Simulation summary

Crystal & System & Theory & Remark & Result \\
\hline
monoclinic HfO₂ & Lu dopant on a Hf site adjacent to a C dopant on an O site, charge 0, spin 1/2, on the O site with 3 Hf at a mean 2.08 Å, about C1 symmetry, nucleus: Hf with 6 O at 2.07 to 2.27 Å and 1 C at 2.22 Å, 2.22 Å from the atom with the most spin & PBEsol on HSE06 geometries & - & N↑ − N↓ in the atom's Voronoi cell 0.020 electrons \\
decomposition of adsorbed SiH₃Br to adsorbed SiH₃ and adsorbed Br on silicon-terminated HfSi(210) (indexed with b < c < a) & - & RPBE//rev-vdW-DF2 & it probably has a faster way to split & activation barrier relative to the adsorbed reactant 0.44 eV; transition-state energy relative to the gas-phase reactant -0.38 eV \\
the reaction SiI2* → SiI* + I* on Mo/Si-terminated tetragonal MoSi2(110) & - & r2SCAN+rVV10//rev-vdW-DF2 & the same calculation in rev-vdW-DF2 missed its lab check; the saddle has no imaginary mode on a rigid slab & activation barrier relative to the adsorbed reactant 0.00 eV; transition-state energy relative to the gas-phase reactant -3.48 eV \\
amorphous-phase As₂Se₃ & reaction Se-Se + H2O → Se-OH + H-Se of one molecule with one Se-Se bond, at one 2.36 Å bond picked for a low product, with the attacked Se bonded to 1 Se and 1 As, and the leaving Se to 1 Se and 1 As at an angle of 108° to the bond & r2SCAN+rVV10 & a learned potential made the glass & calculated zone-centre energy gap of the cell prior to the molecule's arrival 1.53 eV; calculated Γ–Γ gap of the periodic cell at the reactant-complex geometry 1.50 eV; calculated Γ-point band gap of the product supercell 1.46 eV \\